When the gas-phase reaction InCl3 + H2S → InCl2(SH) + HCl is calculated with ωB97M(2)//PBE0-D3(BJ) (remark: not checked against measurements), the reaction enthalpy at 298 K is 15.2 kJ/mol.
When the formation of NbF4 and SiCl3F from NbF5 and SiCl3 via gas-phase abstraction is calculated with r2SCAN-D4//ωB97X-D3(BJ) (remark: the same calculation in ωB97M-V missed its lab check on transition metals' reaction enthalpies), the reaction enthalpy at 298 K is -88.1 kJ/mol.